Simulation summary

Fe_2 on one layer of hexagonal BN (h-BN) (lowest-energy 3D or upright configuration) was studied in r2SCAN+rVV10, where its minimum intra-cluster Fe-Fe bond length equals 2.11 Å, its shortest adsorbate–N(surface) distance equals 2.31 Å, its cluster charge by Bader (QTAIM) partitioning equals 0.20 e, its net Hirshfeld spin moment of the cluster equals 6.0 Bohr magnetons and its binding energy of the cluster to the surface, relative to the free cluster in the same frozen geometry (positive if bound) equals 0.68 eV.

Within r2SCAN+rVV10, 4-atom Fe nucleus on an Ag(111) substrate (lowest in energy among the flat-lying isomers) is found to have a minimum intra-cluster Fe-Fe bond length of 2.32 Å, a shortest adsorbate–Ag(surface) distance of 2.59 Å, a cluster charge by Bader (QTAIM) partitioning of 0.81 e, a net Hirshfeld spin moment of the cluster of 13.1 Bohr magnetons and a binding energy of the cluster to the surface, relative to the free cluster in the same frozen geometry (positive if bound) of 5.91 eV.

Fe_2 on ML 1T-SnS2 (lowest-energy configuration found, surface reaction allowed) was studied in r2SCAN+rVV10 (remark: an atom lies within the surface; it reacts with the surface, and a lower structure may well be missing; its magnetic state differs between methods), where its minimum intra-cluster Fe-Fe bond length equals 2.58 Å, its shortest adsorbate–S(surface) distance equals 2.20 Å, its cluster charge by Bader (QTAIM) partitioning equals 1.41 e, its net Hirshfeld spin moment of the cluster equals 5.3 Bohr magnetons and its binding energy of the cluster to the surface, relative to the free cluster in the same frozen geometry (positive if bound) equals 6.17 eV.

Within r2SCAN+rVV10, a 5-atom Fe cluster on monolayer MoSe2 (lowest flat-lying form) (remark: the flat form isn't level) is found to have a minimum intra-cluster Fe-Fe bond length of 2.33 Å, a shortest adsorbate–Se(surface) distance of 2.37 Å, a cluster charge by Bader (QTAIM) partitioning of 1.22 e, a net Hirshfeld spin moment of the cluster of 16.0 Bohr magnetons and a binding energy of the cluster to the surface, relative to the free cluster in the same frozen geometry (positive if bound) of 3.54 eV.